DFT results

crystal; system; functional; remark; coadsorption energy E_coads of both reactant molecules (negative = bound) [eV]; reaction energy ΔEr (free reactants → free products) [eV]; adsorbed product complex energy with respect to the isolated reactants [eV]; desorption energy E_des of both gas-phase products [eV]
α-cristobalite SiO2(101) with 4.9 single silanols per nm²; "etch step (*O)3Ge(OH) + HF(g) + H2O(g) → (*O)3GeF + H2O(g) + H2O(g) (HF replacing OH, with H2O as the proton's relay; Ge in place of the reacting Si atom), 1.63 nm² cell"; RPBE//r2SCAN+rVV10; not checked against measurements; -0.75; -0.23; -0.81; 0.58